Calculated properties

Compound & Space group & Case & Method & Remark & Quadrupole coupling eQVzz/h of ⁹¹Zr [MHz] \\
\hline
monoclinic zirconium oxide & P2$_1$/c & ($\mathrm{Ta_{Zr}}$ + $\mathrm{La_{Zr}}$) complex, charge +1, spin 1/2, about C1 symmetry, nucleus: Zr with 7 O at 2.03 to 2.27 Å, 2.27 Å from the atom with the most spin & DD-PBE0 on HSE06 geometries & not checked against measurements; a lower, rearranged state exists & -22.8 \\